DFT results

At the r²SCAN+rVV10 level, a surface O atom (bonded to Ge, and to In of the adsorbate; level with the adsorbate-free surface's top heavy atom) beside the adsorbed product of the step O-H* + InMe3 → O-InMe2* + CH4 on Ge(100)-(2×1), with one OH and one H on each dimer, and every OH on the same side of the row (coverage 0.78 per nm²) (remark: the product may have lower forms) shows a d_O-Ge of 1.73 Å and a length of the O-In bond to the adsorbed species of 2.09 Å.